{"compound": "Sr2Zn3Ga5", "space_group": "P-4m2", "system": "neutral H interstitial, 30-atom cell, from the pure elements", "method": "PET-MAD-S 1.6 (machine-learned potential)", "formation energy [eV]": -0.02}